Simulation summary

| crystal | symmetry | system | method | remark | formation energy [eV atom⁻¹] | experiment |
|---|---|---|---|---|---|---|
| TaMn2In | P4/mmm | spins ferromagnetic | DFT-LDA | doubtful: it includes the strain energy of another functional's geometry | 0.06 | - |
| Al₄Ag₃La₂Ge | P4̄m2 | - | HSE | doubtful: it includes the strain energy of another functional's geometry | -0.45 | - |
| AuScCaSe₃ | P2₁/m | - | r²SCAN | - | -1.54 | - |
| W₃NbS₄Se₄ | P6̄m2 | - | rev-vdW-DF2 | - | -0.81 | - |
| Ni₂RhNb | P4/mmm | - | r2SCAN+rVV10 | - | -0.37 | - |
| BeZrIrAl | P-42m | - | r²SCAN | - | -0.58 | - |
| NbRu5Al4 | P4/mmm | - | r2SCAN+SOC | doubtful: it includes the strain energy of another functional's geometry | -0.69 | - |
| Ca₂Sr₂Sb₂S | I4/mmm | - | PET-OMAD-S (machine-learned potential) | - | -1.37 | - |
| Hg₇Se₅Te₂ | R3m | - | MACE-MPA-0 (machine-learned potential) | - | -0.20 | - |
| Zr8Ru3Zn | P4/mmm | - | MACE-MPA-0 (machine-learned potential) | - | -0.36 | - |
| Ga₅Cu₂Ti | I4/mmm | - | r²SCAN | - | -0.18 | - |
| InZn₂Y₂ | P4/mbm | - | GGA-PBEsol | - | -0.47 | - |
| Sn₃WS₂Se₆ | P3m1 | - | r2SCAN+rVV10 | - | -0.23 | - |
| TiTe₂ | P6₃mc | - | RPA@r2SCAN | - | -0.77 | TiTe2 (P-3m1): formation enthalpy = -50.9 kcal/mol |
| CaYCo2Ga | Imm2 | - | GGA-PBEsol | - | -0.24 | - |
| AlFe₄ | I4/m | - | PET-OMat-S (machine-learned potential) | - | -0.11 | - |
| Fe₂Sb₃ | R3̄c | - | MACE-MPA-0 (machine-learned potential) | - | 0.02 | - |
| Co₆TaMg | P4/mmm | - | HSE | - | -0.01 | - |
| Sr4In2Au6Sn3Ge5 | Fmm2 | - | r²SCAN | - | -0.51 | - |
| Sn₂Pt₅Sc | I4/mmm | - | GGA-PBEsol | - | -0.58 | - |
| WTi2Si2C5 | R3m | - | TM | doubtful: it includes the strain energy of another functional's geometry | 0.04 | - |
| ordered Ta₀.₅Nb₀.₅SiP | Pm | - | r²SCAN | doubtful: the cell's symmetry or starting geometry may have kept it from a lower structure | -0.35 | - |
| Yb₂CN₂Cl₂ | C2/m | - | r²SCAN | - | -1.99 | - |
| CdCoSe2 | P-4m2 | - | rVV10 | not the ground state | -0.01 | - |
| Zr2O | P-3m1 | - | r2SCAN+rVV10 | - | -2.00 | - |
| Sc2TlSe | R3m | - | GGA-PBEsol | - | -0.98 | - |
| Ni₂Au₇ | P3̄1m | - | HSE | - | 0.13 | - |
| WTa₄Se₁₀ | R3m | - | BEEF-vdW | doubtful: it includes the strain energy of another functional's geometry | -0.69 | - |
| CdYCsCl₆ | P312 | - | MS1 | - | -1.99 | - |
| CuPd₂Zr | I4/mmm | - | MS0 | - | -0.68 | - |
| Ba3Mn2O3S4 | P63 | - | r²SCAN | - | -2.06 | - |
| HfVMoGa4 | I-4m2 | - | r2SCAN+SOC | - | -0.35 | - |